{"formula": "orthorhombic MnFeB2", "sg": "Amm2", "case": "(010) face, thickness t = 8.7 Å", "xc": "r²SCAN+rVV10", "net magnetic moment [μB/atom]": 1.14}